{"compound": "Al2Ca3N4", "space_group": "No. 14", "method": "DFT-r2SCAN", "bulk over shear modulus": 1.50, "longitudinal sound speed [km/s]": 8.25, "transverse sound speed [km/s]": 4.90, "mean sound speed [km/s]": 5.43, "Debye temperature [K]": 677, "minimum lattice thermal conductivity [W/(m K)]": 1.8}
{"compound": "Al4Sc3Si2", "space_group": "No. 189", "method": "DFT-r2SCAN", "remark": "metallic, and in good metals electrons carry most of the heat", "bulk over shear modulus": 1.67, "longitudinal sound speed [km/s]": 7.46, "transverse sound speed [km/s]": 4.30, "mean sound speed [km/s]": 4.77, "Debye temperature [K]": 547, "minimum lattice thermal conductivity [W/(m K)]": 1.3}
{"compound": "Rh4Sc3Ge", "space_group": "No. 123", "method": "DFT-r2SCAN", "remark": "metallic, and in good metals electrons carry most of the heat", "bulk over shear modulus": 3.35, "longitudinal sound speed [km/s]": 5.32, "transverse sound speed [km/s]": 2.46, "mean sound speed [km/s]": 2.77, "Debye temperature [K]": 329, "minimum lattice thermal conductivity [W/(m K)]": 0.91}
{"compound": "La2Mg4IrAu", "space_group": "Amm2", "method": "DFT-r2SCAN", "remark": "metallic, and in good metals electrons carry most of the heat", "bulk over shear modulus": 2.66, "longitudinal sound speed [km/s]": 3.70, "transverse sound speed [km/s]": 1.85, "mean sound speed [km/s]": 2.08, "Debye temperature [K]": 215, "minimum lattice thermal conductivity [W/(m K)]": 0.50}
{"compound": "IrRhW", "space_group": "No. 11", "method": "DFT-r2SCAN", "remark": "metallic, and in good metals electrons carry most of the heat", "bulk over shear modulus": 1.93, "longitudinal sound speed [km/s]": 5.60, "transverse sound speed [km/s]": 3.10, "mean sound speed [km/s]": 3.46, "Debye temperature [K]": 423, "minimum lattice thermal conductivity [W/(m K)]": 1.1}
{"compound": "BiY4As2Se", "space_group": "No. 10", "method": "r2SCAN+rVV10", "remark": "metallic, and in good metals electrons carry most of the heat", "bulk over shear modulus": 1.52, "longitudinal sound speed [km/s]": 4.77, "transverse sound speed [km/s]": 2.82, "mean sound speed [km/s]": 3.13, "Debye temperature [K]": 315, "minimum lattice thermal conductivity [W/(m K)]": 0.66}
{"compound": "Ga2NiTm", "space_group": "No. 63", "method": "DFT-r2SCAN", "remark": "metallic, and in good metals electrons carry most of the heat", "bulk over shear modulus": 1.77, "longitudinal sound speed [km/s]": 4.55, "transverse sound speed [km/s]": 2.59, "mean sound speed [km/s]": 2.87, "Debye temperature [K]": 336, "minimum lattice thermal conductivity [W/(m K)]": 0.84}
{"compound": "GaBaN", "space_group": "No. 51", "method": "r2SCAN+rVV10", "remark": "metallic, and in good metals electrons carry most of the heat", "bulk over shear modulus": 1.43, "longitudinal sound speed [km/s]": 3.92, "transverse sound speed [km/s]": 2.36, "mean sound speed [km/s]": 2.61, "Debye temperature [K]": 274, "minimum lattice thermal conductivity [W/(m K)]": 0.60}
{"compound": "SnCrO2", "space_group": "No. 194", "method": "r2SCAN+U", "remark": "metallic, and in good metals electrons carry most of the heat", "bulk over shear modulus": 2.26, "longitudinal sound speed [km/s]": 6.12, "transverse sound speed [km/s]": 3.23, "mean sound speed [km/s]": 3.61, "Debye temperature [K]": 454, "minimum lattice thermal conductivity [W/(m K)]": 1.2}
{"compound": "Pd6HfY", "space_group": "No. 123", "method": "DFT-r2SCAN", "remark": "metallic, and in good metals electrons carry most of the heat", "bulk over shear modulus": 2.13, "longitudinal sound speed [km/s]": 4.80, "transverse sound speed [km/s]": 2.58, "mean sound speed [km/s]": 2.88, "Debye temperature [K]": 337, "minimum lattice thermal conductivity [W/(m K)]": 0.86}
{"compound": "La2GeO7C", "space_group": "No. 2", "method": "DFT-r2SCAN", "bulk over shear modulus": 2.27, "longitudinal sound speed [km/s]": 5.40, "transverse sound speed [km/s]": 2.85, "mean sound speed [km/s]": 3.18, "Debye temperature [K]": 399, "minimum lattice thermal conductivity [W/(m K)]": 1.1}
{"compound": "PdNb4", "space_group": "No. 69", "method": "DFT-r2SCAN", "remark": "metallic, and in good metals electrons carry most of the heat", "bulk over shear modulus": 3.68, "longitudinal sound speed [km/s]": 5.22, "transverse sound speed [km/s]": 2.33, "mean sound speed [km/s]": 2.63, "Debye temperature [K]": 303, "minimum lattice thermal conductivity [W/(m K)]": 0.82}
{"compound": "BaZnF6", "space_group": "R-3m", "method": "DFT-r2SCAN", "bulk over shear modulus": 2.54, "longitudinal sound speed [km/s]": 4.25, "transverse sound speed [km/s]": 2.16, "mean sound speed [km/s]": 2.42, "Debye temperature [K]": 299, "minimum lattice thermal conductivity [W/(m K)]": 0.82}
{"compound": "In4CdAs4S", "space_group": "No. 160", "method": "r2SCAN+rVV10", "bulk over shear modulus": 2.30, "longitudinal sound speed [km/s]": 4.17, "transverse sound speed [km/s]": 2.19, "mean sound speed [km/s]": 2.45, "Debye temperature [K]": 241, "minimum lattice thermal conductivity [W/(m K)]": 0.52}
{"compound": "TaWMo2", "space_group": "Fm-3m", "method": "DFT-r2SCAN", "remark": "metallic, and in good metals electrons carry most of the heat", "bulk over shear modulus": 2.27, "longitudinal sound speed [km/s]": 5.48, "transverse sound speed [km/s]": 2.89, "mean sound speed [km/s]": 3.23, "Debye temperature [K]": 380, "minimum lattice thermal conductivity [W/(m K)]": 0.98}
{"compound": "SrCo3O6", "space_group": "C2/m", "method": "r2SCAN+U", "bulk over shear modulus": 1.91, "longitudinal sound speed [km/s]": 6.46, "transverse sound speed [km/s]": 3.59, "mean sound speed [km/s]": 3.99, "Debye temperature [K]": 521, "minimum lattice thermal conductivity [W/(m K)]": 1.5}